{"compound": "isolated H⁰–Rb⁰ atom pair", "system": "spin-polarized (unrestricted), lowest state found", "method": "scalar-relativistic r2SCAN", "net number of unpaired spins (0.6 Å apart)": 0.00, "net number of unpaired spins (0.7 Å apart)": 2, "net number of unpaired spins (0.8 Å apart)": 2, "net number of unpaired spins (0.9 Å apart)": 2, "net number of unpaired spins (1.1 Å apart)": 0.00, "net number of unpaired spins (1.2 Å apart)": 0.00}
{"compound": "bare TiN(100) surface", "system": "tricarbonyl(cycloheptatriene)molybdenum adsorbed on a full inhibitor layer of acetic acid (bound by AcOH → C2H3O2* + ½ H2; 5.6 per nm²), less one molecule per cell,, surface cell area 1.78 nm²", "method": "transition-state theory on rev-vdW-DF2//r2SCAN+rVV10", "remark": "not checked against measurements; with estimated vibrations", "Arrhenius activation energy of molecular desorption (250 °C) [eV]": 0.88, "log10 of the rate constant of molecular desorption in s⁻¹ (150 °C)": 9.7, "log10 of the rate constant of molecular desorption in s⁻¹ (250 °C)": 11.7, "log10 of the rate constant of molecular desorption in s⁻¹ (350 °C)": 13.1}
{"compound": "amorphous SiO2 with 4.1 OH groups/nm²", "system": "O atom (in a molecule with no bond to the surface; bonded to C and Si) of intact adsorbed SiPh(OMe)3, areal coverage of 0.69 per square nanometer", "method": "r2SCAN ΔSCF on r2SCAN+rVV10 geometries", "remark": "not checked against measurements; one small patch, and a learned potential made the glass; the surface is metastable, as it has a lower form", "core-level O 1s binding-energy shift (relative to O bonded to C and Si in gaseous SiPh(OMe)3) [eV]": 0.18, "initial-state part of the O 1s shift (relative to O bonded to C and Si in gaseous SiPh(OMe)3) [eV]": 0.79, "final-state (screening) part of the O 1s shift (relative to O bonded to C and Si in gaseous SiPh(OMe)3) [eV]": -0.61}
{"compound": "self-diffusion of Ag along the fcc Ag Σ5 (310)[001] symmetric tilt grain boundary", "method": "RPBE", "remark": "the same calculation in r2SCAN missed its lab check", "migration barrier of the Ag vacancy (along [001]) [eV]": 0.28, "migration barrier of the Ag vacancy (along [1-30]) [eV]": 0.37, "migration barrier of the Ag self-interstitial (along [001]) [eV]": 0.16, "migration barrier of the Ag self-interstitial (along [1-30]) [eV]": 0.35}
{"compound": "tetragonal (P42/nmc) ZrO2 with Sb on 12.5% of the cation sites and compensating vacancies on 3.12% of the O sites", "system": "stress-free, one quasi-random Zr28Sb4O62 cell", "method": "DFT-PBEsol", "remark": "not checked against measurements; the tetragonal cell is distorted, and is tetragonal only on average", "mean optical permittivity": 5.79}
{"compound": "Al2O3 (amorphous) between the (110) faces of two tungsten electrodes", "system": "Al atom (bonded to 5 O at 1.79 to 2.05 Å; 5.5 Å into the amorphous Al2O3 from the electrode's outer plane) in a stack", "method": "DFT (r2SCAN)", "remark": "one small model of the interface; the stack has a lower, rebuilt form", "Bader charge of Al (ground state) [e]": 2.58, "gain of electrons on the atom with a core hole (in the bands within about 1 eV of the Fermi level)": 0.12}
{"compound": "fluorinated β-Ga2O3(010), with 11.6 F per nm²", "system": "reaction Ga* + 3 F* + 3 HNMe2(g) → Ga vacancy + Ga(NMe2)3(g) + 3 HF(g) at a top Ga atom (originally bonded to 3 F and 2 O), 1.37 nm² cell", "method": "ωB97M-V//r2SCAN+rVV10", "remark": "r2SCAN+rVV10 missed its lab check on which materials etch; the surface is metastable, as it has a lower form", "overall reaction energy per atom removed [eV]": 6.32}
{"compound": "amorphous HfO2 between TaN(001) electrodes with 4.8 more O per nm²", "system": "model's only Hf atom bonded to five O and one N in the amorphous HfO2 in a stack", "method": "PBEsol on r2SCAN geometries", "remark": "atoms' shifts narrowly missed their lab check; one small model of the interface; the stack has a lower, rebuilt form; the shift's zero is unsure by a few tenths of an eV; the frozen core made Hf's shifts 21% too large in test molecules", "initial-state Hf 4f binding-energy shift (relative to the mean line 3 to 5.5 Å from the metal in the amorphous HfO2) [eV]": 0.19}